[r2SCAN meta-GGA] LaFe9Si4 (space group I4/mcm), neutral Si vacancy, Si-rich (remark: ends as Fe on Si's site, 3.9 Å from a vacancy of Fe): ΔM_tot = 0.5 μ_B
[r2SCAN meta-GGA] Heusler ScPd2Sn (space group Fm-3m), neutral Sn vacancy, Sn-rich (remark: ends as Pd on Sn's site beside a vacancy of Pd): ΔM_tot = 0.0 μ_B
[r2SCAN+rVV10] AgCr2Te4 (space group Fd-3m), neutral Cr vacancy, Cr-rich (remark: ends as Ag on Cr's site, 4.7 Å from a vacancy of Ag): ΔM_tot = -3.4 μ_B
[r2SCAN meta-GGA] CoFeRh4S8 (space group F-43m), neutral Rh vacancy, Rh-rich (remark: ends as Co on Rh's site beside a vacancy of Co): ΔM_tot = 5 μ_B
[r2SCAN meta-GGA] Ti2Pd3 (space group Cmcm), neutral Ti vacancy, Ti-rich (remark: ends as Pd on Ti's site beside a vacancy of Pd): ΔM_tot = 0.0 μ_B
[r2SCAN meta-GGA] LaScGe (space group I4/mmm), neutral La vacancy, La-rich (remark: ends as Sc on La's site beside a vacancy of Sc): ΔM_tot = -3.1 μ_B
[r2SCAN meta-GGA] PtAg3 (space group Pm-3m), neutral Ag vacancy, Ag-rich (remark: ends as Pt on Ag's site, 5.0 Å from a vacancy of Pt): ΔM_tot = 0.0 μ_B
[r2SCAN meta-GGA] Sc4Pt3Cu (space group R-3m), neutral Sc vacancy, site 6c at 0 0 0.13, Sc-rich (remark: ends as Cu on Sc's site beside a vacancy of Cu): ΔM_tot = 0.0 μ_B
[r2SCAN meta-GGA] Hf6NiGa2 (space group P-62m), neutral Ga vacancy, Ga-rich (remark: ends as Ni on Ga's site, 4.8 Å from a vacancy of Ni): ΔM_tot = 0.0 μ_B
[r2SCAN meta-GGA] Mn3ZnN antiperovskite, neutral Zn vacancy, Zn-rich (remark: ends as Mn on Zn's site, 4.8 Å from a vacancy of Mn): ΔM_tot = 0.2 μ_B
[r2SCAN meta-GGA] Ca3Si9B36C (space group R3m), neutral Si vacancy, site 3a at 0 0 0.71, Si-rich (remark: ends as B on Si's site beside a vacancy of B): ΔM_tot = 0.0 μ_B
[r2SCAN meta-GGA] Mn5SiB2 (space group I4/mcm), neutral Si vacancy, Si-rich (remark: ends as B on Si's site beside a vacancy of B): ΔM_tot = -0.5 μ_B